Simulation summary

Calculations on Ge3NdNi (space group Cmmm) with DFT-r2SCAN yield a phonon-limited resistivity at 300 K along the best direction in r2SCAN of 21.93 μΩ cm, a ratio of the highest to the lowest resistivity by direction in r2SCAN of 4.04, a phonon-limited resistivity at 77 K by Ziman's formula in r2SCAN of 5.68 μΩ cm, a rise of the phonon-limited resistivity with temperature at 300 K in r2SCAN of 0.352 % per K, a Drude lifetime of the electrons at 300 K in r2SCAN of 10.1 fs and a plasma energy in r2SCAN of 3.96 eV.